First-principles data

At the PBEsol+U+SOC level, TmMn2Sn2 [I4/mmm] shows an electronic DOS in a window of about ±0.2 eV centered on the Fermi energy of 1.133 states/eV per atom, a maximum spin magnetic moment on a single atom of 2.491 μ_B and a largest orbital moment magnitude on any atom of 1.789 μ_B.
At the GAM level, La3YBiSb3 [Amm2] shows an electronic DOS in a window of about ±0.2 eV centered on the Fermi energy of 0.165 states/eV per atom.
At the GGA-PBEsol level, C₂Sn₂TiZr₃ [P3m1, No. 156] (under uniaxial strain of +3.6% in the [112̄0] direction, other dimensions fixed) shows an electronic DOS in a window of about ±0.2 eV centered on the Fermi energy of 0.447 states/eV per atom, a strain energy E_s of 14.80 meV per atom and a σ (uniaxial, tension positive) of 7.644 GPa.
At the BEEF-vdW level, Nb₂PtW [Amm2, No. 38] (lattice fixed to that of WMo₂Pt) (remark: doubtful: a control may not isolate what it is meant to, or may not be quite as described) shows an electronic DOS in a window of about ±0.2 eV centered on the Fermi energy of 0.917 states/eV per atom.
At the HSE level, Co₅NiPt₄ [Pmmm, No. 47] shows an electronic DOS in a window of about ±0.2 eV centered on the Fermi energy of 0.476 states/eV per atom, a spin polarization around the Fermi energy of -49.44 % and a maximum spin magnetic moment on a single atom of 2.344 μ_B.
At the MS-PBEl level, AlCoMg₂ [P6₃/mmc, No. 194] shows an electronic DOS in a window of about ±0.2 eV centered on the Fermi energy of 0.763 states/eV per atom.
At the LDA level, CrRuFeAl [F-43m] shows an electronic DOS in a window of about ±0.2 eV centered on the Fermi energy of 0.898 states/eV per atom, a Fermi-surface average of v_F of 1.565 10⁵ m/s, a spin polarization around the Fermi energy of 75.10 % and a maximum spin magnetic moment on a single atom of 0.810 μ_B.
According to SCAN, Ru2PtAl3 [P4/mmm] (at 20 GPa) has an electronic DOS in a window of about ±0.2 eV centered on the Fermi energy of 0.402 states/eV per atom.
According to vdW-DF-cx, Ni3Cu5 [P4mm] (+2% uniaxial strain along [110], other dimensions held) has an electronic DOS in a window of about ±0.2 eV centered on the Fermi energy of 0.957 states/eV per atom.
According to rMS-RPBEl, MoN₂Ta₃ [P3m1, No. 156] ((0001) biaxial strain, ε = -1.5%) has an electronic DOS in a window of about ±0.2 eV centered on the Fermi energy of 0.498 states/eV per atom, a strain energy E_s of 4.681 meV per atom and a ⟨σ_∥⟩ (tension positive) of -3.765 GPa.
At the GGA-PBEsol level, BiPu₄Sb₃ [Pm3̄m, No. 221] shows an electronic DOS in a window of about ±0.2 eV centered on the Fermi energy of 4.313 states/eV per atom, a spin polarization around the Fermi energy of 96.83 %, a Voigt–Reuss–Hill shear modulus of 31.16 GPa, a Young's modulus (Voigt–Reuss–Hill average) of 79.88 GPa, a second-order elastic constant C11 of 174.1 GPa and a second-order elastic constant C12 of 4.40 GPa.
At the AM05 level, LaPdPtGe2 [I-4m2] shows an electronic DOS in a window of about ±0.2 eV centered on the Fermi energy of 0.618 states/eV per atom.
According to rSCAN, Hg₂MgSSe₂ [P3m1, No. 156] (lattice fixed to that of MgCd₂SSe₂) has an electronic DOS in a window of about ±0.2 eV centered on the Fermi energy of 0.331 states/eV per atom.
At the LDA level, AlAs₃In₃N [R3m, No. 160] shows an electronic DOS in a window of about ±0.2 eV centered on the Fermi energy of 0.098 states/eV per atom.
According to GGA-PBEsol, BIn₄NSb₄ [R3m, No. 160] has an electronic DOS in a window of about ±0.2 eV centered on the Fermi energy of 0.232 states/eV per atom.
According to optB86b-vdW, AlPbZnZr [Pmmm, No. 47] has an electronic DOS in a window of about ±0.2 eV centered on the Fermi energy of 0.472 states/eV per atom.
At the r²SCAN level, C₅MoVZr₃ [Cm, No. 8] shows an electronic DOS in a window of about ±0.2 eV centered on the Fermi energy of 0.328 states/eV per atom.
According to BEEF-vdW, In₂Se (indium(I) selenide) [C2/m, No. 12] has an electronic DOS in a window of about ±0.2 eV centered on the Fermi energy of 0.154 states/eV per atom.
According to r²SCAN, Hf₂N₄Nb₃ [P3̄m1, No. 164] (lattice fixed to that of Hf₂Zr₃N₄) has an electronic DOS in a window of about ±0.2 eV centered on the Fermi energy of 0.351 states/eV per atom.
At the MS-PBEl level, CrF₂MnO₂ [Cmmm, No. 65] shows an electronic DOS in a window of about ±0.2 eV centered on the Fermi energy of 0.066 states/eV per atom, a spin polarization around the Fermi energy of 100 % and a maximum spin magnetic moment on a single atom of 3.778 μ_B.
According to vdW-DF3-opt1, Au₂In₂Sb [P3̄m1, No. 164] ((0001) biaxial strain, ε = +1%) (remark: doubtful) has an electronic DOS in a window of about ±0.2 eV centered on the Fermi energy of 0.406 states/eV per atom.
At the HSE level, MoTe₆Ti₂ [C2/m, No. 12] (remark: doubtful) shows an electronic DOS in a window of about ±0.2 eV centered on the Fermi energy of 0.233 states/eV per atom.
According to r²SCAN, Fe₂Ta₃Zr₂ [C2/m, No. 12] ((001) biaxial strain, ε = -1.2%) has an electronic DOS in a window of about ±0.2 eV centered on the Fermi energy of 0.760 states/eV per atom, a strain energy E_s of 3.124 meV per atom and a ⟨σ_∥⟩ (tension positive) of -2.527 GPa.
At the r²SCAN level, Fe₅GaV₄ [P4/mmm, No. 123] (remark: doubtful) shows an electronic DOS in a window of about ±0.2 eV centered on the Fermi energy of 0.952 states/eV per atom, a spin polarization around the Fermi energy of -9.84 % and a maximum spin magnetic moment on a single atom of 2.443 μ_B.